Computed values

r2SCAN predicts that Sr2Pt3In4 [P-62m] has a magnetic moment of 0.0 Bohr magnetons per atom.

r2SCAN gives Hg15Cd16WO16Se16 [P1] (remark: the magnetic order is undecided) a magnetic moment of 0.0 Bohr magnetons per atom.

r2SCAN+rVV10 predicts that Pd4GeSb [Pnma] has a magnetic moment of 0.0 Bohr magnetons per atom.

r2SCAN+U+rVV10 predicts that MnGa2I8 [C2/m] has a magnetic moment of 0.0 Bohr magnetons per atom.